Within r²SCAN+rVV10, Cu4NaAs2 (0001) (R-3m, rhombohedral) is found to have a γ_surf of 0.61 J/m².

Within DFT-r2SCAN, FeCaO4 (121) (I4_1/a, tetragonal) is found to have a γ_surf of 1.03 J/m².

ordered Sr0.75Ca0.25Si2 (11-23) (R32, rhombohedral) was studied in DFT-r2SCAN, where its γ_surf equals 0.82 J/m².

Within r²SCAN+rVV10, Mo5Ta6Ti (132) (Cmmm, orthorhombic) is found to have a γ_surf of 3.03 J/m².

IrRh8 (411) (I4/mmm, tetragonal) was studied in DFT-r2SCAN, where its γ_surf equals 2.56 J/m².

Within DFT-r2SCAN, K2NiF4-type CoLa2O4 (103) is found to have a γ_surf of 1.01 J/m².

ordered Ga0.75Al0.25Bi (110) (P-43m, cubic) was studied in DFT-r2SCAN, where its γ_surf equals 0.42 J/m².

SnPd3Mg (001) (C2/c, monoclinic) was studied in DFT-r2SCAN, where its γ_surf equals 1.09 J/m².

Within DFT-r2SCAN, BaBF5 (121) (Pmn2_1, orthorhombic) is found to have a γ_surf of 0.36 J/m².

InNb5 (100) (Cmmm, orthorhombic) was studied in DFT-r2SCAN, where its γ_surf equals 2.14 J/m².

The (11-1) surface of Sr2GdRuO6 (P21/c) was studied in DFT-r2SCAN, where its γ_surf equals 1.15 J/m².

Bi4Ca3Sr2 (30-2) (P2_1/c, monoclinic) was studied in r²SCAN+rVV10, where its γ_surf equals 0.69 J/m².

Within DFT-r2SCAN, Y5GeS4 (310) (I4/m, tetragonal) is found to have a γ_surf of 0.73 J/m².

sulvanite NbCu3Te4 (100) (P-43m, cubic) was studied in r²SCAN+rVV10 (remark: may be polar), where its γ_surf equals 0.68 J/m².

Within DFT-r2SCAN, SnCaCl4 (100) (C2/m, monoclinic) is found to have a γ_surf of 0.02 J/m².

Sn3SrSe4 (100) (Pm-3m, cubic) was studied in r²SCAN+rVV10, where its γ_surf equals 0.37 J/m².

Within DFT-r2SCAN, RuGe2 (111) (C2/m, monoclinic) is found to have a γ_surf of 1.35 J/m².

Within DFT-r2SCAN, Nb2Ta2C3 (31-1) (C2/m, monoclinic) is found to have a γ_surf of 2.06 J/m².

Within DFT-r2SCAN, IrO3 (10-14) (R-3c, rhombohedral) is found to have a γ_surf of 1.04 J/m².

CaGeO3 perovskite (110) (Pnma, orthorhombic) was studied in DFT-r2SCAN, where its γ_surf equals 1.24 J/m².

Within r²SCAN+rVV10, InHg8 (13-1) (C2/m, monoclinic) is found to have a γ_surf of 0.51 J/m².

Sn2Ag2Pr (001) (I4/mmm, tetragonal) was studied in r²SCAN+rVV10, where its γ_surf equals 0.89 J/m².

Within DFT-r2SCAN, RuCuO4 (112) (Pnc2, orthorhombic) is found to have a γ_surf of 0.87 J/m².

Within DFT-r2SCAN, the (001) surface of Mg3Hg2Se5 (I-4m2) is found to have a γ_surf of 0.16 J/m².

The (0001) surface of CaMg2As2 (P-3m1) was studied in r²SCAN+rVV10, where its γ_surf equals 0.82 J/m².

ThCu2Ba2S5 (10-1) (C2/m, monoclinic) was studied in DFT-r2SCAN, where its γ_surf equals 0.40 J/m².

The (015) surface of BiCuTe2 (Pnma) was studied in DFT-r2SCAN, where its γ_surf equals 0.25 J/m².

Within r²SCAN+rVV10, Mg4NaP3 (10-14) (R-3m, rhombohedral) is found to have a γ_surf of 0.71 J/m².

CsSbS2 (102) (P2_1/c, monoclinic) was studied in DFT-r2SCAN, where its γ_surf equals 0.18 J/m².

Within DFT-r2SCAN, the (100) surface of KVO2(SeO4)·H2O (P21/c) is found to have a γ_surf of 0.27 J/m².

The (111) surface of Mo2BeB (Amm2) was studied in DFT-r2SCAN, where its γ_surf equals 3.18 J/m².

Within DFT-r2SCAN, the (0001) surface of NaNiIO6 (P312) (no spin) (remark: may be polar) is found to have a γ_surf of 0.88 J/m².